Calculated properties

crystal; symmetry; system; functional; result
ZrIrNiSi2; I-4m2; -; r²SCAN; lowest ω_opt(Γ) (< 0 if imaginary) 134.2 cm-1
LiBaSH; P4/nmm; -; LDA; "lowest ω_opt(Γ) (< 0 if imaginary) 52.22 cm-1; average electronic part of the relative permittivity 5.163; mean long-wavelength refractive index 2.272; n_e − n_o -0.036"
Al2PTaO8; Cmmm; -; PBEsol; "lowest ω_opt(Γ) (< 0 if imaginary) -126.2 cm-1; average electronic part of the relative permittivity 4.366; mean long-wavelength refractive index 2.090"
Nb2V3Fe; R-3m; +1.5% biaxial strain in the (0001) plane; PBEsol; lowest ω_opt(Γ) (< 0 if imaginary) 133.0 cm-1
molybdenum phosphide (MoP); P-6m2; -; r²SCAN; lowest ω_opt(Γ) (< 0 if imaginary) 398.8 cm-1
CaYZn2Ga4; Amm2; -; PET-OMat-S (machine-learned potential); lowest ω_opt(Γ) (< 0 if imaginary) 72.57 cm-1
TlMgInI2Br4; C2; -; r²SCAN; "lowest ω_opt(Γ) (< 0 if imaginary) 29.10 cm-1; average electronic part of the relative permittivity 3.885; mean long-wavelength refractive index 1.971"
Ru3Al5; P-6m2; -; PET-OMat-S (machine-learned potential); lowest ω_opt(Γ) (< 0 if imaginary) 51.76 cm-1